WPt₆Ni (P4/mmm, No. 123), neutral vacant Pt site (Va(Pt)) (next to 8 Pt and 4 W), 32-atom cell, chemical potentials of the pure elements; DFT-r2SCAN (remark: doubtful); defect formation energy: 1.30 eV
PdBiSe (P3m1, No. 156), neutral vacant Se site (Va(Se)), 27-atom cell, chemical potentials of the pure elements; PET-MAD-S 1.6 (machine-learned potential); defect formation energy: 1.66 eV
Sr₂Mg₂SiGe (P4mm, No. 99), neutral vacant Sr site (Va(Sr)) (next to 4 Ge, 4 Mg and 1 Si), 24-atom cell, chemical potentials of the pure elements; DFT-HSE06 (remark: doubtful: it includes the strain energy of another functional's geometry); defect formation energy: 2.87 eV
RbAlSbH (R3m, No. 160), neutral vacant Sb site (Va(Sb)), 32-atom cell, chemical potentials of the pure elements; DFT-r2SCAN (remark: doubtful); defect formation energy: 3.56 eV